DFT results

HfSbTe4 [C2/m], sheet, 1 layer
functional: r²SCAN+rVV10
mean density of states in a window of roughly ±0.2 eV centred on EF: 0.371 states/eV per atom

hexagonal Mg₅Au₃ [P6₃/mcm], substitutional cadmium impurity at the magnesium site (Cd_{Mg}) (8-fold site), 1 in 20
functional: HSE12
remark: doubtful
mean density of states in a window of roughly ±0.4 eV centred on EF: 0.274 states/eV per atom

triclinic PbFe₂P₄O₁₄ [P1̄], neutral oxygen vacancy (V_{O}) (site 5 of 7), 42-atom cell
functional: HSE
remark: not the ground state
computed widest band gap in the vicinity of the Fermi level: 2.428 eV
computed E_gap (HOMO-LUMO): 2.428 eV
net spin magnetization integrated over the cell: 20 μB
maximum site-projected spin moment: 4.245 μB

hexagonal Nb₃S₄ [P6₃/m], substitutional bromine impurity at the sulfur site (Br_{S}) (6-fold site), 6.25% Br
functional: GGA-PBEsol
mean density of states in a window of roughly ±0.4 eV centred on EF: 0.390 states/eV per atom

hexagonal Y₃Ir₂In₄ [P6̄], substitutional gold impurity at the iridium site (Au_{Ir}) (next to 3 In and 6 Y), 25% Au
functional: rVV10
mean density of states in a window of roughly ±0.4 eV centred on EF: 0.533 states/eV per atom

rhombohedral LuHCl [R3̄m], sheet, 3 layers
functional: r²SCAN+rVV10+SOC
computed energy gap: 0.00 eV

ScTiIr [P-62m], (10-10) surface, 9.4 Å film
functional: r²SCAN
nearest-neighbor distance averaged over all atoms: 2.545 Å
slab thickness between the outermost nuclei: 8.393 Å
shortest interatomic distance d_min: 2.314 Å

monoclinic Ta₂RuPt [C2/m], (001) slab, 4.8 Å film
functional: HISS+SOC
remark: doubtful: it includes the strain energy of another functional's geometry
surface energy: 2.46 J m-2

trigonal MgZn₂O₃ [P3̄m1], (101̄0) slab, 10.4 Å film
functional: TASK
electron affinity (EA): 4.07 eV

orthorhombic Pb₃S₂Se [Immm], (100) slab, 10.5 Å film
functional: HSEsol+SOC
IP: 4.77 eV

monoclinic SrGe₂I₆ [C2/m], sheet, 2 layers
functional: HSE
electron affinity (EA): 3.54 eV

orthorhombic BaSi₂ [Pnma], substitutional titanium impurity at the silicon site (Ti_{Si}) (site 2 of 3), 1 in 16
functional: EV93
net spin magnetization integrated over the cell: 2.001 μB
maximum site-projected spin moment: 1.012 μB